formula	system	theory	remark	result
α-cristobalite SiO2(101) with 4.9 single silanols per nm²	Hf atom (in C12H15Hf; bonded to H and 10 C, and to O of the surface) of the adsorbed product of the step O-Hf(MeCp)2(OMe)* → O-HfH(MeCp)2* + H2C=O (earlier: Hf(MeCp)2Me(OMe) binds at O-H and loses Me as CH4), coverage 0.61 per nm²	PBEsol ΔSCF on r²SCAN+rVV10 geometries	its lab check passed, but had no case like this; its calibration, in a metal, may not carry over; the product may have lower forms; less sure for a transition metal in a compound	Hf 4f7/2 core-level binding energy (CLBE, from the surface's pre-adsorption vacuum level, aligned to one measured peak) 21.28 eV
a-HfO2 (initially 6.7 OH/nm²) with 1.7 OH/nm² replaced by F	reaction OH(surface) + 1/2 F2(g) → F(surface) + 1/2 O2(g) + 1/2 H2(g), 1.20 nm² cell	HSE06//r²SCAN+rVV10	not checked against measurements; one patch of a glass that a learned potential made	coverage-averaged reaction energy, 0 → this coverage -0.94 eV
substitutional Sc at the Ru site 4.3 Å below the Al-terminated RuAl(100) surface	-	rev-vdW-DF2	-	perpendicular height of scandium measured from the outermost atoms of the clean surface -4.24 angstrom; Sc offset from the lattice site 0.06 angstrom; shortest d(Sc–Al) 2.76 angstrom; shortest d(Sc–Ru) 2.84 angstrom; atoms-in-molecules (AIM) charge of scandium 1.23 e; maximum host-atom displacement Δr_max 0.21 angstrom
reaction between adsorbed Ru(acac)3 and one O adatom that leaves Ru(CH3C(O)CHC(CH2)O)(acac)2 and OH bound to Ru(10-11)	acac: acetylacetonate	rev-vdW-DF2	this method puts whole depositions too far uphill; close to its periodic image, so may depend on the cell's size	ΔE of reaction with adsorbates at infinite separation -0.09 eV